DFT results

[rigid-ion Morse (force field)] ZrTiGe2O8 (Immm): ΔE_mix vs. Cmmm TiGeO4 and Cmmm ZrGeO4 = 13.37 meV atom⁻¹